First-principles data

Calculations on barium zirconium oxide (#221) (cubic perovskite, [111] uniaxial-stress tensile loading, transverse and shear stresses relaxed) with r²SCAN (remark: past the first instability in r2SCAN) yield a distance between the Ba-O neighbours that the load stretches most (at 7.5% tensile strain) of 3.107 Å, a distance between the Ba-O neighbours that the load stretches most (at 10% tensile strain) of 3.153 Å, a distance between the Ba-O neighbours that the load stretches most (at 12.5% tensile strain) of 3.200 Å, a distance between the Ba-O neighbours that the load stretches most (at 15% tensile strain) of 3.247 Å, a distance between the Ba-O neighbours that the load stretches most (at 17.5% tensile strain) of 3.296 Å and a distance between the Ba-O neighbours that the load stretches most (at 20% tensile strain) of 3.345 Å.